Computed values

Compound, Symmetry, Case, Functional, Remark, Result
amorphous TiO2 surface bearing 4.1 OH groups per nm², -, "reaction C5H7O2* + H2 → Hacac + H* at a full inhibitor layer of acetylacetone (enol) (bound by Hacac + OH* → C5H7O2* + H2O; 2.0 per nm²), 1.46 nm² supercell", optB88-vdW//r²SCAN+rVV10, r2SCAN+rVV10 missed its lab check on layers' densities and losses; one patch of a glass that a learned potential made, "Ea from the adsorbed state 1.65 eV; transition-state energy relative to the separated reactants 1.48 eV; final-state energy with products adsorbed, relative to reactants at infinite separation 1.47 eV; ΔE, separated reactants → separated products 2.37 eV; energy required to desorb the gaseous product 0.90 eV"
"wz-Al0.75Sc0.25N with Si and compensating vacancies on 6.25% and 2.08% of the cation lattice sites, respectively", -, "(0001) film, -1% biaxial strain, one Al32Sc12Si3N48 SQS, single-domain", r²SCAN, not checked against measurements, "e33 1.87 C m⁻²; e31 -0.61 C m⁻²; e15 -0.34 C m⁻²; effective thin-film piezoelectric coefficient e31,f -1.44 C m⁻²"
single Zn adatom on freestanding monolayer graphene with a divacancy edged by 4 alternating N and O dopants, -, -, r²SCAN+rVV10, not checked against measurements; leaving the opening costs more, "permeation barrier across the sheet, referenced to the lowest-energy site 0.52 eV"
dissociative attachment process e + NiHI → I⁻ + NiH in the gas phase, -, -, PBE0-D3(BJ)//ωB97X-D3(BJ), not checked against measurements, thermodynamic threshold (T = 0 K) -0.63 eV
"H-transfer step from adsorbed CH3NCH to the Rh(111) surface, CH3NCH* → CH3NC* + H*", -, -, rev-vdW-DF2, -, "C-H separation at the saddle point for the dissociating bond 1.42 Å; abs(ν_imag) at the TS, rigid slab 598 cm^-1; Bader charge on the adsorbate in the transition state (net) -0.30 e; ZPE correction to the forward barrier -0.16 eV"
SiBr3Cl_ads → SiBr3_ads + Cl_ads on silicon-terminated TaSi2(10-12), -, -, rev-vdW-DF2, not checked against measurements, "surface reaction energy ΔE, each adsorbate in its own cell -1.26 eV"
C solute atom in the Σ9 (221)/[1-10] symmetric tilt GB of face-centred cubic Cu, -, area per solute atom of 0.77 nm², r²SCAN, this method missed its lab check, "segregation energy at the most stable site, relative to an interstitial site in bulk Cu (negative = favorable segregation) -0.70 eV"
CHNCH adsorbed on the Ir(111) surface, -, -, RPBE//rev-vdW-DF2, the same calculation in rev-vdW-DF2 missed its lab check, "formation energy (gas-phase references: CH4, NH3, H2) 3.88 eV"
clean Ru(0001), -, "reaction [C2H3O2]* + Ru(EtCp)(dmpd) → dmpd* + [C2H3O2]Ru(EtCp)* (Ru(EtCp)(dmpd) = (2,4-dimethylpentadienyl)(ethylcyclopentadienyl)ruthenium) at a full inhibitor layer of acetic acid (bound by AcOH → C2H3O2* + ½ H2; 7.6 per nm²), surface cell area 1.57 nm², p = 10 Pa", transition-state theory on rev-vdW-DF2//r²SCAN+rVV10, "not checked against measurements; a surface atom is drawn up, over an unknown barrier; from a constrained structure, not a true saddle; its electronic state is in doubt; the final products' energy is unknown; with estimated vibrations", "log10 of the net rate per site in s⁻¹ at 150 °C, ignoring competing reactions -96.8; log10 of the net rate per site in s⁻¹ at 250 °C, ignoring competing reactions -78.5; log10 of the net rate per site in s⁻¹ at 350 °C, ignoring competing reactions -66.1"
MoO(OH) adsorbed on the Si-terminated (10-11) surface of hexagonal MoSi2, -, -, rev-vdW-DF2, this method missed its lab check, formation energy referenced to solid Mo and gas-phase H2O and H2 -1.81 eV
the reaction CH3NH2* → CH3NH* + H* on Al-terminated Al3Ta(110), -, -, harmonic transition-state theory on r²SCAN+rVV10//rev-vdW-DF2, the same calculation in rev-vdW-DF2 missed its lab check on barriers, "log10(k1/s⁻¹), forward step, T = 200 °C 1.9; log10(k1/s⁻¹), forward step, T = 300 °C 3.9; log10(k1/s⁻¹), forward step, T = 400 °C 5.3; log10 γ at 300 °C, γ = reaction probability per gas-surface collision -2.8"
gas-phase dissociation Mo(NtBu)2(OH)2⁺ → Mo(NtBu)(OH)2⁺ + NtBu, -, -, ωB97M-V//ωB97X-D3(BJ), not checked against measurements, dissociation energy D_0 3.53 eV
an O vacancy near the interface of amorphous HfO2 on monolayer WS2, -, "1.1 Å into the amorphous HfO2 from interface 1, at a site bonded to 2 Hf", HSE06+D3(BJ), one site in one model, "net spin magnetic moment in charge state +1 1 μB; R_min(Hf-Hf) across the vacancy (charge +1) 3.22 Å; largest Hirshfeld atomic magnetic moment, on Hf, in charge state +1 0.37 μB"
Sn on In's site with added H near the interface of amorphous Al2O3 on bixbyite In2O3(001), -, 0.9 Å into the bixbyite In2O3 from interface 1, HSE, one site in one model, net spin magnetic moment in charge state +2 0.00 μB
monoclinic hafnium dioxide, P2_1/c, "Cu_Hf, net magnetization 2 μB (q = -1), 1 μB (q = -2), metastable geometry for q = -1", HSE, such energies were too low in their lab check, "photon energy of vertical emission on electron capture at charge -1, if radiative 2.98 eV"
gas-phase reaction Ru(dmbd)(CO)2 + Si(OH)(NH2)3 → RuH(OSi(NH2)3)(dmbd)(CO)2, -, "second reactant: a molecular model of a silanol on nitride; surface modeled: silicon nitride; dmbd: 2,3-dimethylbutadiene", transition-state theory with Eckart tunneling on r²SCAN-D4//ωB97X-D3(BJ), "not checked against measurements; part of the path wasn't followed, so the barrier may be higher", "log10 k at 100 °C (high-pressure limit, k in cm³ molecule⁻¹ s⁻¹) -26.7; log10 k at 200 °C (high-pressure limit, k in cm³ molecule⁻¹ s⁻¹) -24.7; log10 k at 300 °C (high-pressure limit, k in cm³ molecule⁻¹ s⁻¹) -23.3; log10 k at 400 °C (high-pressure limit, k in cm³ molecule⁻¹ s⁻¹) -22.3"
gas-phase reaction Hf(CH3)2Cp2 + cyclo[NHSiH2NHSiH2] → Hf(NHSiH2NHSiH2CH3)(CH3)Cp2, -, second reactant: a molecular model of a silazane ring of two Si; surface modeled: silicon nitride, PW6B95-D3(BJ)//ωB97X-D3(BJ), not checked against measurements; a structure keeps a stray imaginary mode, ΔH_rxn at 298 K -153.8 kJ/mol
"O-transfer step from adsorbed MoO2F2 to the Mo(321) surface, MoO2F2* → MoOF2* + O*", -, -, RPBE//rev-vdW-DF2, it probably has a faster way to split, "ETS − EIS, with the adsorbed reactant as initial state 0.20 eV; TS energy vs. gas-phase reactant -3.17 eV"
hydrolytic Si–F scission in Si(OH)F2-F by H3O⁺ under acidic aqueous conditions, -, "microsolvated by 3 extra waters, 1 mol/L etchant, associative route", r²SCAN-D4/SMD//B3LYP-D4, "this method missed its lab check; probably too high, as the hydronium must stay beside the bond", Gibbs free energy change from the separated reactants to the product complex at 25 °C 53.4 kJ/mol
polar orthorhombic (Pca21) Hf0.5Zr0.5O2 with Ga on 9.38% of the cation sites and V on 9.38% of the cation sites, -, "zero pressure, one Hf13Zr13Ga3V3O64 SQS", r²SCAN+rVV10, -, Ga effective coordination number 4.8; mean bond length of gallium atoms 1.960 Å; Hf effective coordination number 6.3; mean bond length of hafnium atoms 2.109 Å; Zr effective coordination number 6.4; mean bond length of zirconium atoms 2.128 Å
dissociative electron capture by gaseous MnH(CO)2 to give Mn(CO)2⁻ and atomic hydrogen, -, -, B2GP-PLYP-D3(BJ)//ωB97X-D3(BJ), not checked against measurements; a ground state's spin is unsure; spin-contaminated, thermodynamic threshold (T = 0 K) 1.76 eV
a-Ga-Zn-O (cation ratio Ga:Zn = 1:2), -, "11 non-hydroxyl O atoms (those within 4 Å of the defect) at interstitial H (charge -1; as a hydroxyl; nearest metals Zn at 2.4 Å, Ga at 2.4 Å, Zn at 2.4 Å, Zn at 2.7 Å and Zn at 2.7 Å)", r²SCAN, "not checked against measurements; a learned potential made the glass; metals trap two of the electrons, and in HSE06 such forms are almost never as stable as charge +1; without the cell's charged background, about 0.2 eV higher per unit of positive charge", average initial-state O 1s core-level binding energy shift relative to the same atoms in the defect-free structure -0.05 eV
"amorphous multicomponent oxide with In, Ga and Zn cations in a mole ratio of 1:1:2", -, "Zn atom (bonded to 4 O; 2.46 Å from the defect) at an O vacancy holding one H (charge +1; as H on metal; the missing O was bonded to 2 In and 2 Zn; nearest metals Zn at 1.8 Å, In at 2.1 Å, In at 2.3 Å, Zn at 2.5 Å and In at 3.1 Å)", LAK on r²SCAN geometries, such values missed their lab check; a learned potential made the glass, electric quadrupole interaction constant C_Q(⁶⁷Zn) 28.4 MHz
"amorphous multicomponent oxide with In, Ga and Zn cations in a mole ratio of 1:1:4", -, "Zn atom (bonded to 5 O; to 4 O without the defect; 3.77 Å from the defect) at interstitial H (charge -1; as H on metal; nearest metals Ga at 1.5 Å, Ga at 2.3 Å, Zn at 2.5 Å, Zn at 3.0 Å and Ga at 3.1 Å)", r²SCAN, "not checked against measurements; a learned potential made the glass; usually not the lowest form at this charge; without the cell's charged background, about 0.2 eV higher per unit of positive charge; with the core hole its sign may differ", "Zn 1s binding energy shift without final-state effects, relative to the Zn average in the defect-free film -0.50 eV; change in the atom's initial-state Zn 1s binding energy on introducing the defect -0.43 eV"
InGaZnO4 in the amorphous phase, -, "In atom (bonded to 5 O; 3.48 Å from the defect) at interstitial H (charge -1; as H on metal; nearest metals Zn at 1.6 Å, Zn at 1.7 Å, Ga at 2.5 Å, Ga at 2.8 Å and In at 3.5 Å)", r²SCAN, "such values missed their lab check, which had only other elements; a learned potential made the glass; usually not the lowest form at this charge; includes a lasting rearrangement of the glass", C_Q (e²qQ/h) of ¹¹⁵In 323 MHz; quadrupolar asymmetry 0.62
wz-ZnO with a cation-site Mg concentration of 16.7%, -, "(0001) film, in-plane biaxial strain +2%, a single quasi-random Zn40Mg8O48 configuration, best (lowest) unconstrained path found for reversing P in 48 f.u.", r²SCAN+rVV10, -, V/N_cation at the transition state 24.00 Å^3; c/a ratio at the transition state 1.548; computed band gap (at the transition state) 1.64 eV
interstitial H inside the layer in free-standing monolayer 2H-MoTe2, -, -, HSE, "such sites, shapes and spins missed their lab check", "spin magnetic moment per supercell, charge state +1 0.0 μB; nearest-neighbour H–Mo distance in charge state +1 1.99 Å; net Bader charge of H in the +1 charge state -0.36 e; spin magnetic moment per supercell, charge state 0 1 μB; nearest-neighbour H–Mo distance in charge state 0 1.87 Å; net Bader charge of H in the 0 charge state -0.31 e"
"1.3×10²¹ cm⁻³ Al-doped SiC (polytype 4H, P63mc, C-site dopant fraction 2.78%)", -, "periodically repeated neutral dopants, k site coordinated by 4 Si, r2SCAN lattice constants of the pristine host, site symmetry 3m, no SOC", LAK on r²SCAN geometries, "not checked against measurements; another form is close in energy, and other methods may prefer it", host-core-aligned shift of the valence band maximum (VBM) with doping -0.166 eV; Bloch character retained by the valence band edge 78 %; Al share of the VB edge 0.6 %; spin splitting at the top of the valence band (E_minority − E_majority) 0.016 eV; dopant-induced CB edge shift (host-core reference) 0.057 eV; remaining spectral weight at the bottom of the conduction band 94 %
pyridine adsorbed on bare RuAl(110), -, "coverage 1.00 per nm², intact", r²SCAN+rVV10, this method missed its lab check, "adsorption energy, negative when adsorption is favourable -2.18 eV"
reaction cyclo[C(CH2CH3)CH2CH2CHCH]* → EtCpH* + H* on Ni(111), -, EtCpH: 1-ethylcyclopentadiene, rev-vdW-DF2, -, "C-H separation at the saddle point for the dissociating bond 1.42 Å; abs(ν_imag) at the TS, rigid slab 677 cm^-1; Bader charge on the adsorbate in the transition state (net) -0.31 e; ZPE correction to the forward barrier -0.14 eV"
Si (elemental silicon), -, "Ta_i, charge 0, spin 1/2, about C3v symmetry, nucleus: Si with 4 Si at 2.32 to 2.40 Å and 1 Ta at 2.52 Å, 2.52 Å from the atom with the most spin", r²SCAN on HSE06 geometries, sensitive to the k-mesh, spin density integrated over the atom's Voronoi cell 0.011 electrons
one yttrium atom on an unsupported 1H-MoSe2 monolayer with a pair of selenium vacancies stacked directly above one another in the two faces, -, at the transition state for crossing the sheet, r²SCAN+rVV10, -, energy cost of deforming the sheet 3.85 eV